Crystal	Space group	Method	Remark	Result	observed
Cmcm YSi(010) with a P6$_3$/mmc Ru$_2$B$_3$(10$\bar{1}$0) overlayer	-	r2SCAN+rVV10	-	work of separation W$_{sep}$ 3.05 J/m²; shortest interatomic distance across the interface 2.07 Å; contact potential difference Φ(Ru$_2$B$_3$) − Φ(YSi) 2.64 eV	-
Ti$_3$Sn	Pm$\bar{3}$m, cubic	DFT-r2SCAN	-	mass density 5.91 g cm⁻³; formation energy ΔE$_{cp}$ relative to the most competing phases 41 meV/atom; cohesive energy per atom 4.63 eV atom⁻¹; DOS at the Fermi level 0.84 per eV per atom	Ti3Sn (P63/mmc): density = 6 g/cm³
Sn$_{0.125}$Ge$_{0.875}$/Si$_{0.5}$Ge$_{0.40625}$Sn$_{0.09375}$ heterojunction, strained to Ge$_{0.90625}$Sn$_{0.09375}$ (001)	-	HSE06 + spin-orbit coupling	-	conduction band step from Sn0.125Ge0.875 to Si0.5Ge0.40625Sn0.09375 -0.0571 eV; valence band step from Si0.5Ge0.40625Sn0.09375 to Sn0.125Ge0.875 0.331 eV; theoretical band gap E$_g$ of Sn0.125Ge0.875 0.282 eV; theoretical band gap E$_g$ of Si$_{0.5}$Ge$_{0.40625}$Sn$_{0.09375}$ 0.556 eV	-
Fm-3m LaTe(100) on I-42d CuBS2(110)	-	r2SCAN+rVV10 with HSE06 band edges	this method failed a lab check: a barrier's change between two metals on one substrate	electron injection barrier 0.847 eV; hole injection barrier 1.89 eV	-
Pm$\bar{3}$n Nb$_3$Pt(100)/P4$_1$2$_1$2 TeO$_2$(100) interface	-	r2SCAN+rVV10 with HSE06 band edges	this method failed a lab check: a barrier's change between two metals on one substrate	electron injection barrier 1.21 eV; hole injection barrier 2.91 eV	-
R32 Ni3Se2(01-12) on Pnma PbBi2S4(001)	-	r2SCAN+rVV10	-	shortest interatomic distance across the interface 2.24 Å; interfacial dipole energy -0.234 eV	-
Tl on top of amorphous HfO$_2$	-	DFT-r2SCAN	a learned potential made the glass; this method failed a lab check: effective work function on HfO₂	effective work function 3.82 eV	-
Fm$\bar{3}$m AgCl(100) with a Cm InGa$_3$N$_4$(010) [wurtzite (11-20)] overlayer	-	r2SCAN+rVV10	-	work of separation W$_{sep}$ 1.37 J/m²; shortest interatomic distance across the interface 2.17 Å; interfacial dipole energy 0.201 eV	-
Cmce Ba$_5$Sb$_4$(001) grown on Fm$\bar{3}$m SrSe(100)	-	r2SCAN+rVV10 with HSE06 band edges	-	valence band step from SrSe to Ba$_5$Sb$_4$ 2.15 eV; conduction band step from SrSe to Ba$_5$Sb$_4$ -0.0802 eV	-
P4/mmm MnPt(110) on P63/mmc MoTe2(0001)	-	r2SCAN+rVV10	this method failed a lab check: work of separation	work of separation W$_{sep}$ 1.19 J/m²	-
Fm$\bar{3}$m CaTe(100) grown on Fm$\bar{3}$m BaF$_2$(111)	-	r2SCAN+rVV10 with HSE06 band edges	-	valence band step from BaF$_2$ to CaTe 5.60 eV; conduction band step from BaF$_2$ to CaTe -1.21 eV	-
Hf$_3$Rh$_2$In$_3$	P$\bar{6}$2m, hexagonal	DFT-r2SCAN	-	shear modulus μ 63 GPa; modulus of elasticity in tension 164 GPa	-
Pnma PtGe(001)/Pmc2$_1$ ScAlN$_2$(100) [wurtzite (11-20)] interface	-	r2SCAN+rVV10 with HSE06 band edges	this method failed a lab check: a barrier's change between two metals on one substrate	electron injection barrier 1.97 eV; hole injection barrier 2.24 eV	-
ZnSe/Cd$_{0.4375}$Zn$_{0.5625}$S heterojunction, strained to GaAs (110)	-	HSE06 + spin-orbit coupling	-	conduction band step from ZnSe to Cd0.4375Zn0.5625S -0.338 eV; valence band step from Cd0.4375Zn0.5625S to ZnSe 0.577 eV; theoretical band gap E$_g$ of ZnSe 2.32 eV; theoretical band gap E$_g$ of Cd0.4375Zn0.5625S 2.56 eV	-
Pm$\bar{3}$m Ca$_3$SnO(100) with a Fm$\bar{3}$m CaO(100) overlayer	-	r2SCAN+rVV10	-	work of separation W$_{sep}$ 0.978 J/m²; shortest interatomic distance across the interface 2.29 Å; interfacial dipole energy -0.843 eV	-
Fd$\bar{3}$m Ge(100) with a P$\bar{4}$2m AgIn$_5$Se$_8$(001) overlayer	-	r2SCAN+rVV10	-	work of separation W$_{sep}$ 0.503 J/m²; shortest interatomic distance across the interface 2.60 Å; interfacial dipole energy 0.180 eV	-
Fm-3m Li2Te(110) on Fm-3m BaS(100)	-	r2SCAN+rVV10	-	work of separation W$_{sep}$ 0.548 J/m²; shortest interatomic distance across the interface 2.53 Å; interfacial dipole energy 1.56 eV	-
R$\bar{3}$m PtTe(0001)/R$\bar{3}$c Ga$_2$O$_3$(0001) interface	-	r2SCAN+rVV10 with HSE06 band edges	this method failed a lab check: a barrier's change between two metals on one substrate	electron injection barrier 2.10 eV; hole injection barrier 2.54 eV	-
Fm$\bar{3}$m Li$_2$O(111) with a P6$_3$/mmc LiO(0001) overlayer	-	r2SCAN+rVV10	-	work of separation W$_{sep}$ 1.11 J/m²; shortest interatomic distance across the interface 1.85 Å; interfacial dipole energy -0.666 eV	-
amorphous SiO$_2$/HfO$_2$ stack with an oxide layer whose cations are 50% boron and 50% lanthanum	-	DFT-r2SCAN	a learned potential made the glass	V$_{th}$ shift -0.439 V; thickness gain 2.54 Å; ΔE per cation vs. crystalline oxide -0.340 eV	-
I$\bar{4}$2d ZnSnAs$_2$(101) with an I4$_1$/amd Sn(101) overlayer	-	r2SCAN+rVV10	this method failed a lab check: work of separation	work of separation W$_{sep}$ 0.788 J/m²	-
P63/mmc ZrNi3(0001) on Fm-3m PbSe(111)	-	r2SCAN+rVV10 with HSE06 band edges	this method failed a lab check: a barrier's change between two metals on one substrate	hole injection barrier 0.800 eV	-
P4/mbm RbAlF$_4$(100) with a Pm$\bar{3}$m HoHg(110) overlayer, coincidence cell 4	-	r2SCAN+rVV10	-	shortest interatomic distance across the interface 2.22 Å; interfacial dipole energy 2.02 eV	-
R$\bar{3}$m RbHoS$_2$(11$\bar{2}$0) grown on P6$_3$/mmc MoTe$_2$(0001), coincidence cell 2	-	r2SCAN+rVV10 with HSE06 band edges	4f levels left out	valence band step from MoTe$_2$ to RbHoS$_2$ -0.487 eV; conduction band step from MoTe$_2$ to RbHoS$_2$ 1.46 eV	-